DFT results

RbK2IrH6 [Fm-3m], neutral H vacancy, 30-atom cell
functional: GGA-PBEsol
total magnetic moment per cell: 1 μ_B
highest spin magnetic moment among all atomic sites: 0.255 μ_B

rhombohedral In2Al3N5 (indium aluminum nitride) [No. 160], neutral vacant N site (site 4 of 5), 40 atoms/cell
functional: DFT-LDA
remark: doubtful
total magnetic moment per cell: 0.466 μ_B
highest spin magnetic moment among all atomic sites: 0.061 μ_B

tetragonal uranium oxide selenide (UOSe) [No. 129], Cl dopant on a Se site, Cl doping level: 25%
functional: PBEsol+SOC
total magnetic moment per cell: 7.189 μ_B
highest spin magnetic moment among all atomic sites: 1.783 μ_B
largest orbital moment magnitude on any atom: 2.108 μ_B

θ-aluminum(III) oxide [No. 12], Ni dopant on an Al site (4-fold site), substituted fraction x = 1/16
functional: r²SCAN
total magnetic moment per cell: 3 μ_B
highest spin magnetic moment among all atomic sites: 1.939 μ_B

rhombohedral MgFeCo3O8 (magnesium iron cobalt oxide) [No. 166], neutral Xe in an interstitial position, 26 atoms/cell
functional: HSE
total magnetic moment per cell: 6 μ_B
highest spin magnetic moment among all atomic sites: 3.883 μ_B

monoclinic manganese tetraphosphide (MnP4) [No. 9], Sn dopant on a P site (site 8 of 8), substituted fraction x = 1/32
functional: GGA-PBEsol
remark: doubtful: the moment doesn't fit the electron count, so bands are partly filled on this k-mesh
total magnetic moment per cell: 0.774 μ_B
highest spin magnetic moment among all atomic sites: 0.207 μ_B

orthorhombic CoGeTe [No. 61], neutral Te-on-Ge antisite defect, 24 atoms/cell
functional: optPBE-vdW
remark: doubtful
total magnetic moment per cell: 0.329 μ_B
highest spin magnetic moment among all atomic sites: 0.095 μ_B

trigonal CsHgAlF6 (cesium mercury aluminum fluoride) [No. 149], neutral H in an interstitial position, 27 atoms/cell
functional: rVV10
total magnetic moment per cell: 0.984 μ_B
highest spin magnetic moment among all atomic sites: 0.428 μ_B

Cu2ZnSnS4 [I-42m], Ru substituting for Cu, 1 in 8
functional: GGA-PBEsol
remark: doubtful: the moment doesn't fit the electron count, so bands are partly filled on this k-mesh
total magnetic moment per cell: 2.037 μ_B
highest spin magnetic moment among all atomic sites: 0.997 μ_B

trigonal MgCd2HgTe4 (magnesium cadmium mercury telluride) [No. 156], neutral vacant Mg site, 32 atoms/cell
functional: N12
remark: doubtful
total magnetic moment per cell: 0.216 μ_B
highest spin magnetic moment among all atomic sites: 0.023 μ_B

spinel ZnGa2O4 [Fd-3m], Nb substituting for Zn, 1 in 4
functional: r²SCAN
remark: doubtful: the moment doesn't fit the electron count, so bands are partly filled on this k-mesh
total magnetic moment per cell: 2.125 μ_B
highest spin magnetic moment among all atomic sites: 1.133 μ_B

hexagonal dilithium peroxide, As dopant on an O site, As doping level: 25%
functional: DFT-LDA
remark: doubtful: the moment doesn't fit the electron count, so bands are partly filled on this k-mesh
total magnetic moment per cell: 0.704 μ_B
highest spin magnetic moment among all atomic sites: 0.325 μ_B

Mg2CdZn3Te6 [P1], In substituting for Mg (site 2 of 2), 1 in 4
functional: DD-r²SCANH
remark: doubtful
total magnetic moment per cell: 0.000 μ_B
highest spin magnetic moment among all atomic sites: 0.000 μ_B

monoclinic FeKSSe [No. 3], neutral vacant Fe site (site 2 of 2), 48 atoms/cell
functional: SCAN+rVV10
total magnetic moment per cell: 4.001 μ_B
highest spin magnetic moment among all atomic sites: 3.390 μ_B

rhombohedral Ga2CaAs2O7 [No. 155], F dopant on an O site (2-fold site), substituted fraction x = 1/21
functional: GGA-PBEsol
total magnetic moment per cell: 0.999 μ_B
highest spin magnetic moment among all atomic sites: 0.052 μ_B

monoclinic Sn2ZrF8 (tin zirconium fluoride) [No. 12], Bi dopant on a Sn site, substituted fraction x = 1/6
functional: r²SCAN+rVV10
total magnetic moment per cell: 1 μ_B

Ba2LaRuO6 [R-3], Te substituting for Ru, 1 in 4
functional: r²SCAN+rVV10
remark: not the ground state
total magnetic moment per cell: 8 μ_B
highest spin magnetic moment among all atomic sites: 1.649 μ_B

monoclinic yttrium orthoniobate, La dopant on a Nb site, substituted fraction x = 1/4
functional: TASK
total magnetic moment per cell: 2 μ_B
highest spin magnetic moment among all atomic sites: 0.459 μ_B

orthorhombic InCdBr3 (indium cadmium bromide) [No. 62], S dopant on a Br site (2-fold site), substituted fraction x = 1/24
functional: r²SCAN
total magnetic moment per cell: 1 μ_B
highest spin magnetic moment among all atomic sites: 0.260 μ_B

orthorhombic MgZn3Sn2O8 (magnesium zinc tin oxide) [No. 44], neutral vacant Zn site (6-fold site), 28 atoms/cell
functional: HISS
remark: doubtful
total magnetic moment per cell: 2 μ_B

cubic indium digermanate (In2Ge2O7) [No. 227], Cu dopant on a Ge site, substituted fraction x = 1/8
functional: GGA-PBEsol
total magnetic moment per cell: 1 μ_B
highest spin magnetic moment among all atomic sites: 0.402 μ_B

orthorhombic copper metagermanate, Pd dopant on a Ge site, Pd doping level: 25%
functional: r²SCAN
remark: not the ground state; doubtful: the moment doesn't fit the electron count, so bands are partly filled on this k-mesh
total magnetic moment per cell: 1.395 μ_B
highest spin magnetic moment among all atomic sites: 0.637 μ_B

413 MAX phase AlTi4N3, Fe dopant on a Ti site (6-fold site), Fe doping level: 12.5%
functional: r²SCAN+rVV10
total magnetic moment per cell: 4.008 μ_B
highest spin magnetic moment among all atomic sites: 3.522 μ_B

Ta3Bi2S6 [P63/mcm], Fe substituting for Bi, 1 in 8
functional: HSE
remark: doubtful: the k-mesh, or the interpolation on it, may be too coarse
total magnetic moment per cell: 3.476 μ_B